DFT results

Task: estimate the r2SCAN with HSE06 band edges result for the Ca/AlAs (001) contact (remark: this method failed a lab check: a barrier's change between two contacts on one III–V crystal; this method failed a lab check: a barrier's change between two nitrides or other such compounds on Si or Ge).
Answer: n-type SBH 0.0309 eV and p-type SBH 1.96 eV